Relaxed structures from a DFT study of Ni on Ga's site at the Ga core of the 90° Shockley partial in GaAs (F-43m)

They can include metastable forms and reference structures, such as a clean host or a free molecule. Learned potentials proposed many of the starting structures, and made any amorphous part.

The defect in the dipole's cell (As288Ga287Ni, charge +2, net moment 1 μB), relaxed in r2SCAN:
576
Lattice="19.6274 -19.6999 0.0151 21.968 19.6999 -0.0305 0 0 16.0337" pbc="T T T"
As 20.442 -16.82 0.015
Ga 22.726 -15.975 0.011
As 15.683 -13.538 0.015
As 22.623 -13.525 0.012
Ga 18.002 -12.711 0.015
Ga 24.901 -12.663 0.007
As 10.983 -10.265 0.023
As 17.97 -10.252 0.01
As 24.879 -10.223 0.005
Ga 13.315 -9.424 0.009
Ga 20.288 -9.431 0.007
As 20.324 -6.974 0.004
As 27.204 -6.978 0.001
Ga 29.51 -6.192 0.018
Ga 8.664 -6.066 0.017
Ga 15.702 -6.149 0.005
Ga 22.64 -6.147 0.002
As 15.811 -3.691 0.004
As 22.758 -3.688 -0.003
As 29.567 -3.737 0.01
As 8.659 -3.57 0.012
Ga 3.833 -2.878 0.011
Ga 18.169 -2.877 -0.001
As 3.456 -0.425 0.047
As 18.456 -0.427 0.019
Ga 1.11 0.424 0.01
Ga 20.799 0.42 -0.003
As 35.451 2.821 0.005
As 21.11 2.867 -0.007
Ga 23.451 3.709 -0.009
Ga 37.762 3.706 -0.009
As 16.652 6.122 -0.005
As 30.598 6.098 0.03
As 23.573 6.165 -0.005
Ga 32.938 6.945 0.001
Ga 18.959 6.954 -0.008
Ga 25.909 6.983 0
As 12.142 9.426 -0.012
As 19.006 9.408 -0.001
As 25.961 9.45 -0.002
Ga 14.438 10.213 0.024
Ga 21.309 10.247 -0.008
Ga 28.293 10.28 0.01
As 21.286 12.707 -0.011
As 28.3 12.761 -0.006
Ga 16.699 13.464 -0.01
Ga 23.591 13.534 -0.014
As 23.493 15.992 -0.021
Ga 18.865 16.797 -0.02
Ga 30.582 3.613 0.083
As 14.414 12.65 0.067
Ga 31.881 -3.014 0.215
Ga 8.229 0.64 0.176
As 32.44 -0.625 0.724
Ni 10.297 0.536 1.631
As 34.735 -0.62 1.741
As 12.229 -3.598 1.949
As 28.786 -0.474 1.943
Ga 24.301 0.428 1.929
As 10.834 2.823 1.899
As 16.992 -16.821 2.015
Ga 19.292 -15.983 2.019
As 19.173 -13.533 2.016
As 26.043 -13.47 2.012
Ga 14.472 -12.755 2.02
Ga 21.473 -12.706 2.015
As 14.468 -10.273 2.015
As 21.44 -10.254 2.009
As 28.309 -10.241 2.001
Ga 30.62 -9.496 2.001
Ga 9.816 -9.413 2.029
Ga 16.801 -9.44 2.017
Ga 23.739 -9.423 2.01
As 30.611 -7.073 2.007
As 16.841 -6.972 2.018
As 23.77 -6.974 2.004
As 9.835 -6.919 2.021
Ga 19.177 -6.156 2.01
Ga 26.075 -6.166 2.001
Ga 12.177 -6.082 1.984
As 5.053 -3.68 2.019
As 19.295 -3.696 2.011
As 26.166 -3.711 1.994
Ga 35.116 -3.039 2.007
Ga 7.391 -2.861 2.034
Ga 21.632 -2.861 1.997
Ga 28.472 -2.93 2.01
Ga 14.626 -2.842 1.988
As 7.007 -0.394 2.049
As 14.852 -0.389 1.957
As 21.937 -0.413 1.979
Ga 17.261 0.409 1.985
Ga 39.293 0.428 1.975
Ga 4.584 0.456 2.02
As 17.634 2.847 1.987
As 4.243 2.897 2.006
As 24.615 2.872 1.982
Ga 34.157 3.565 2.009
Ga 13.096 3.71 1.963
Ga 19.965 3.684 1.988
Ga 26.995 3.667 1.994
Ga 6.485 3.802 1.977
As 20.096 6.139 1.995
As 27.078 6.135 1.998
As 34.101 6.065 1.997
As 13.221 6.156 1.986
Ga 15.528 6.941 1.999
Ga 29.429 6.933 2.039
Ga 8.706 7.034 1.968
Ga 22.414 6.977 1.996
As 15.565 9.387 2.019
As 22.466 9.436 1.997
As 29.461 9.423 2.014
Ga 17.859 10.22 2.003
Ga 24.785 10.262 1.997
As 17.835 12.672 2.004
As 24.771 12.726 1.992
Ga 20.122 13.513 1.994
Ga 27.093 13.553 1.995
As 20.022 15.97 1.984
Ga 22.303 16.811 1.981
As 21.991 19.271 1.988
Ga 32.898 -6.3 2.114
As 31.706 2.769 2.136
As 32.862 -3.87 2.24
Ga 31.033 0.395 2.449
As 11.275 -0.271 3.696
As 38.096 -0.435 3.917
Ga 27.636 0.405 3.897
Ga 35.706 0.411 3.88
Ga 9.901 3.811 3.901
As 20.45 -16.825 4.022
Ga 22.729 -15.979 4.03
As 15.679 -13.55 4.019
As 22.618 -13.533 4.022
Ga 17.999 -12.722 4.018
Ga 24.899 -12.694 4.025
As 10.981 -10.276 4.029
As 17.973 -10.264 4.014
As 24.865 -10.256 4.016
Ga 27.16 -9.461 4.006
Ga 13.307 -9.413 4.015
Ga 20.29 -9.44 4.013
As 20.329 -6.984 4.007
As 27.161 -7.032 4.007
As 13.332 -6.925 4.003
Ga 29.473 -6.328 4.01
Ga 22.64 -6.151 4.005
Ga 8.661 -6.073 4.03
Ga 15.68 -6.117 4.016
As 29.464 -3.914 3.998
As 36.25 -3.772 4.03
As 22.756 -3.697 3.996
As 8.67 -3.568 4.031
As 15.763 -3.645 4.021
Ga 3.818 -2.889 4.016
Ga 18.137 -2.857 4.005
Ga 25.07 -2.873 3.993
Ga 11.079 -2.742 3.967
As 3.496 -0.426 4.021
As 18.384 -0.405 4.008
As 25.332 -0.421 3.964
Ga 1.155 0.424 4.002
Ga 20.777 0.419 3.982
Ga 13.767 0.451 3.985
As 28.138 2.827 4.02
As 14.213 2.88 3.963
As 21.107 2.864 3.985
As 35.422 2.852 3.997
As 7.595 3.047 4.027
Ga 16.538 3.68 3.994
Ga 23.453 3.696 3.984
Ga 37.76 3.693 3.981
As 16.653 6.132 4.005
As 9.833 6.236 3.976
As 23.573 6.156 3.993
Ga 32.938 6.93 4.01
Ga 12.131 7.009 3.989
Ga 18.961 6.955 3.999
Ga 25.909 6.974 3.998
As 12.129 9.436 4.003
As 19.006 9.407 4.003
As 25.959 9.443 3.999
Ga 14.44 10.188 4.031
Ga 21.307 10.246 4.001
Ga 28.291 10.273 4.011
As 21.283 12.703 3.998
As 28.296 12.756 4.001
Ga 16.697 13.476 4.015
Ga 23.587 13.527 3.994
As 23.484 15.985 3.985
Ga 18.867 16.812 3.98
Ga 7.662 0.657 4.084
Ga 30.564 3.605 4.131
As 30.591 6.09 4.072
As 14.429 12.618 4.075
Ga 31.675 -3.041 4.243
As 31.154 -0.638 4.77
As 28.846 -0.619 5.757
As 34.792 -0.483 5.93
Ga 39.271 0.417 5.931
Ga 10.823 0.63 5.856
As 16.97 -16.83 6.018
Ga 19.278 -15.997 6.025
As 19.163 -13.544 6.025
As 26.044 -13.487 6.037
Ga 14.51 -12.716 6.024
Ga 21.465 -12.717 6.028
As 21.432 -10.264 6.02
As 14.488 -10.249 6.013
As 28.309 -10.243 6.01
Ga 30.616 -9.48 6.027
Ga 9.815 -9.422 6.034
Ga 16.817 -9.431 6.014
Ga 23.73 -9.432 6.018
As 30.611 -7.051 6.035
As 16.856 -6.97 6.002
As 23.757 -6.986 6.012
As 9.825 -6.93 6.035
Ga 19.187 -6.152 6.005
Ga 26.06 -6.192 6.01
Ga 12.166 -6.079 6.011
As 5.02 -3.704 6.024
As 19.307 -3.695 5.991
As 26.127 -3.748 6.006
As 12.208 -3.58 6.004
Ga 28.428 -3.023 5.983
Ga 7.341 -2.882 6.017
Ga 21.641 -2.861 5.995
Ga 35.093 -2.947 6.018
Ga 14.611 -2.785 6.038
As 21.93 -0.412 5.975
Ga 4.559 0.436 6.033
Ga 17.227 0.423 6.024
Ga 24.265 0.439 5.974
As 4.239 2.884 6.022
As 17.656 2.86 5.997
As 24.593 2.88 5.996
As 10.939 3.027 5.978
Ga 19.984 3.686 5.991
Ga 26.958 3.692 5.994
Ga 34.237 3.682 6.04
Ga 13.258 3.778 6.001
As 20.105 6.144 6.001
As 34.155 6.143 6.013
As 13.255 6.207 5.997
As 27.064 6.152 6.01
Ga 8.702 7.026 5.99
Ga 15.562 6.976 6.018
Ga 22.422 6.973 5.999
Ga 29.411 6.957 6.048
As 15.58 9.412 6.037
As 22.466 9.432 6.004
As 29.452 9.434 6.024
Ga 17.876 10.226 6.009
Ga 24.784 10.25 6.004
As 17.852 12.67 6.008
As 24.76 12.714 6
Ga 20.131 13.529 6.001
Ga 27.078 13.531 6.003
As 20.028 15.987 5.989
Ga 22.313 16.821 5.991
As 22.008 19.282 5.97
Ga 32.908 -6.29 6.089
As 6.919 -0.416 6.103
As 14.787 -0.321 6.108
Ga 6.481 3.78 6.068
As 32.877 -3.856 6.17
As 31.907 2.82 6.151
Ga 32.559 0.44 6.458
As 10.187 -0.459 7.89
As 25.478 -0.414 7.92
Ga 27.879 0.419 7.889
Ga 35.95 0.387 7.886
As 20.442 -16.828 8.03
Ga 22.722 -15.989 8.043
As 15.684 -13.543 8.031
As 22.624 -13.535 8.03
Ga 18.003 -12.716 8.031
Ga 24.9 -12.67 8.034
As 10.981 -10.267 8.043
As 17.973 -10.257 8.021
As 24.879 -10.228 8.021
Ga 13.314 -9.431 8.017
Ga 20.289 -9.433 8.022
Ga 27.18 -9.418 8.011
As 13.355 -6.955 7.992
As 20.326 -6.974 8.014
As 27.203 -6.975 8.016
Ga 8.601 -6.151 8.043
Ga 29.511 -6.194 8.032
Ga 15.702 -6.147 8.003
Ga 22.64 -6.142 8.013
As 36.247 -3.791 8.005
As 15.823 -3.687 7.982
As 22.759 -3.683 8.003
As 29.567 -3.737 8.026
Ga 3.836 -2.873 8.042
Ga 10.853 -2.873 7.959
Ga 18.182 -2.867 7.995
Ga 25.078 -2.855 8.002
As 18.486 -0.42 7.958
As 38.257 -0.437 7.974
Ga 1.163 0.42 8.025
Ga 20.818 0.424 7.967
As 35.452 2.82 8.022
As 7.637 2.924 8.038
As 21.117 2.871 7.998
As 28.17 2.856 7.978
As 14.36 3.012 8.018
Ga 23.453 3.707 8
Ga 37.765 3.702 8.008
Ga 9.873 3.832 8.017
Ga 16.643 3.762 8.013
As 30.595 6.097 8.048
As 9.84 6.25 7.991
As 16.709 6.194 8.02
As 23.57 6.161 8.009
Ga 32.936 6.944 8.019
Ga 12.144 7.01 8.007
Ga 19.005 6.997 8.012
Ga 25.902 6.97 8.016
As 12.138 9.433 8.008
As 19.028 9.442 8.017
As 25.944 9.431 8.015
Ga 14.439 10.217 8.043
Ga 28.271 10.245 8.029
Ga 21.326 10.267 8.01
As 21.295 12.723 8.007
As 28.251 12.712 8.018
Ga 16.703 13.468 8.007
Ga 23.598 13.543 8.008
As 23.499 16.001 7.999
Ga 18.872 16.799 7.999
As 8.521 -3.688 8.052
As 3.536 -0.412 8.08
Ga 7.925 0.477 8.149
Ga 30.578 3.612 8.1
As 14.415 12.654 8.085
Ga 31.881 -3.015 8.231
Ga 13.864 0.633 8.262
As 32.438 -0.625 8.743
Ga 11.681 0.641 9.436
As 34.735 -0.619 9.758
As 12.27 -3.602 9.9
Ga 24.306 0.43 9.935
As 16.995 -16.822 10.033
Ga 19.296 -15.987 10.039
As 19.175 -13.535 10.033
As 26.044 -13.492 10.023
Ga 14.472 -12.757 10.034
Ga 21.475 -12.709 10.034
As 14.47 -10.276 10.025
As 21.44 -10.255 10.025
As 28.303 -10.228 10.013
Ga 30.617 -9.489 10.021
Ga 16.804 -9.445 10.024
Ga 23.737 -9.418 10.023
As 30.611 -7.066 10.024
As 16.847 -6.978 10.016
As 23.767 -6.968 10.018
As 9.838 -6.914 10.042
Ga 19.18 -6.155 10.017
Ga 26.071 -6.159 10.016
Ga 12.19 -6.086 9.974
As 19.307 -3.694 10.008
As 26.161 -3.705 10.01
Ga 35.118 -3.037 10.025
Ga 21.641 -2.855 10.004
Ga 28.468 -2.928 10.025
Ga 14.705 -2.825 9.978
As 28.776 -0.471 9.959
As 15.224 -0.411 10.002
As 21.948 -0.406 9.972
Ga 17.506 0.415 10.01
Ga 39.324 0.43 9.993
As 4.239 2.873 10.029
As 17.711 2.871 10.013
As 24.616 2.876 9.998
As 10.976 2.955 9.966
Ga 34.156 3.565 10.026
Ga 20.014 3.703 10.013
Ga 26.994 3.668 10.011
Ga 6.48 3.77 10.02
Ga 13.22 3.844 9.995
As 27.078 6.137 10.016
As 34.1 6.065 10.014
As 20.125 6.157 10.015
As 13.275 6.256 10.023
Ga 8.691 7.05 9.984
Ga 15.582 6.999 10.026
Ga 22.433 6.99 10.016
As 15.59 9.431 10.042
As 22.476 9.447 10.016
As 29.462 9.423 10.034
Ga 17.882 10.249 10.024
Ga 24.791 10.27 10.019
As 17.849 12.695 10.023
As 24.774 12.732 10.016
Ga 20.136 13.53 10.015
Ga 27.092 13.562 10.026
As 20.034 15.984 10.004
Ga 22.318 16.821 10.006
As 22.037 19.282 10.012
Ga 9.818 -9.408 10.052
Ga 32.899 -6.296 10.132
As 5.049 -3.673 10.054
Ga 7.366 -2.803 10.094
Ga 4.681 0.433 10.106
Ga 29.429 6.934 10.058
As 31.703 2.769 10.153
As 32.863 -3.867 10.257
As 7.062 -0.342 10.264
Ga 31.026 0.396 10.465
As 11.822 -0.379 11.682
Ga 11.209 -2.767 11.944
As 38.103 -0.431 11.926
Ga 27.627 0.405 11.916
Ga 35.71 0.413 11.893
As 20.45 -16.826 12.045
Ga 22.731 -15.989 12.049
As 15.679 -13.547 12.035
As 22.621 -13.538 12.039
Ga 18 -12.719 12.033
Ga 24.899 -12.691 12.029
As 10.984 -10.274 12.048
As 17.972 -10.26 12.03
As 24.862 -10.252 12.026
Ga 27.155 -9.451 12.02
Ga 13.311 -9.416 12.024
Ga 20.288 -9.435 12.028
As 20.324 -6.978 12.023
As 27.157 -7.024 12.022
As 13.343 -6.932 12
Ga 29.47 -6.324 12.028
Ga 15.697 -6.141 12.02
Ga 22.637 -6.145 12.022
Ga 8.688 -6.01 12.049
As 29.461 -3.911 12.015
As 36.253 -3.766 12.048
As 15.811 -3.679 12.008
As 22.75 -3.69 12.014
Ga 18.18 -2.864 12.015
Ga 25.066 -2.868 12.012
As 18.53 -0.419 12.049
As 25.32 -0.415 11.985
Ga 1.196 0.426 12.045
Ga 14.112 0.392 11.995
Ga 20.87 0.422 12.019
As 28.135 2.828 12.039
As 14.281 2.87 11.972
As 21.134 2.873 12.018
As 35.423 2.854 12.013
As 7.582 2.987 12.026
Ga 16.573 3.691 12.006
Ga 23.47 3.706 12.01
Ga 37.762 3.696 11.998
Ga 9.835 3.851 11.963
As 16.681 6.143 12.024
As 23.586 6.166 12.017
As 9.841 6.271 11.97
Ga 32.938 6.932 12.028
Ga 12.135 7.041 12.018
Ga 18.982 6.966 12.017
Ga 25.92 6.987 12.019
As 19.019 9.418 12.022
As 12.132 9.462 12.026
As 25.972 9.458 12.019
Ga 21.317 10.256 12.021
Ga 28.304 10.296 12.03
As 21.292 12.713 12.019
As 28.322 12.784 12.021
Ga 16.701 13.484 12.035
Ga 23.595 13.539 12.019
As 23.495 15.996 12.012
Ga 18.87 16.817 11.998
As 8.726 -3.493 12.058
Ga 3.829 -2.868 12.054
As 3.547 -0.406 12.098
Ga 30.562 3.605 12.149
As 30.591 6.092 12.091
Ga 14.446 10.203 12.054
As 14.432 12.63 12.095
Ga 31.672 -3.039 12.259
Ga 8.161 0.612 12.347
As 31.148 -0.636 12.786
Ga 10.425 0.634 13.373
As 28.841 -0.619 13.775
As 34.79 -0.482 13.94
Ga 39.263 0.42 13.944
As 10.904 2.989 13.942
As 16.969 -16.826 14.037
Ga 19.278 -15.992 14.042
As 19.163 -13.538 14.042
As 26.042 -13.465 14.042
Ga 14.51 -12.71 14.042
Ga 21.466 -12.713 14.039
As 21.43 -10.259 14.036
As 14.487 -10.242 14.032
As 28.308 -10.229 14.022
Ga 30.615 -9.469 14.048
Ga 16.817 -9.429 14.034
Ga 23.729 -9.431 14.032
As 16.853 -6.969 14.028
As 23.754 -6.984 14.029
As 9.848 -6.909 14.044
Ga 19.185 -6.153 14.029
Ga 26.058 -6.192 14.03
Ga 12.198 -6.094 14.02
As 5.068 -3.669 14.044
As 19.307 -3.696 14.025
As 26.123 -3.747 14.025
As 12.283 -3.616 14.003
Ga 28.425 -3.023 14.001
Ga 14.677 -2.853 14.026
Ga 21.642 -2.86 14.024
Ga 35.091 -2.945 14.034
As 21.946 -0.412 14.039
Ga 17.369 0.412 14.049
Ga 24.275 0.44 14.016
As 4.244 2.885 14.042
As 17.663 2.856 14.02
As 24.6 2.883 14.024
Ga 13.192 3.743 13.957
Ga 19.988 3.69 14.02
Ga 26.962 3.697 14.017
Ga 6.477 3.806 14.011
As 20.11 6.146 14.024
As 34.156 6.145 14.03
As 13.252 6.182 14
As 27.07 6.158 14.03
Ga 8.702 7.042 13.985
Ga 15.551 6.964 14.025
Ga 22.426 6.979 14.021
As 22.474 9.439 14.023
As 29.46 9.446 14.041
Ga 17.873 10.22 14.025
Ga 24.793 10.265 14.023
As 17.85 12.666 14.026
As 24.781 12.73 14.02
Ga 20.128 13.526 14.019
Ga 27.102 13.566 14.021
As 20.024 15.985 14.007
Ga 22.307 16.822 14.009
As 21.992 19.281 13.979
Ga 9.82 -9.406 14.051
As 30.61 -7.043 14.055
Ga 32.907 -6.285 14.108
Ga 7.386 -2.774 14.066
As 15.008 -0.411 14.086
Ga 4.63 0.44 14.137
Ga 34.238 3.683 14.055
Ga 29.416 6.966 14.068
As 15.578 9.404 14.053
As 32.876 -3.852 14.187
As 31.908 2.821 14.167
As 6.985 -0.338 14.271
Ga 32.557 0.44 14.472
As 11.159 -0.25 15.674
Ga 27.885 0.419 15.912
Ga 35.943 0.387 15.899
Ga 27.183 -9.423 16.031
As 13.352 -6.947 16.029
As 36.242 -3.795 16.021
Ga 25.078 -2.859 16.025
Ga 11.044 -2.726 15.969
As 25.486 -0.417 15.953
As 38.245 -0.439 15.984
Ga 13.679 0.467 15.972
As 14.197 2.881 15.994
As 28.175 2.856 15.997
As 7.611 3.008 16.015
Ga 16.528 3.668 16.016
Ga 9.86 3.862 15.976
As 9.843 6.272 15.988
Ga 12.146 7.002 16.007
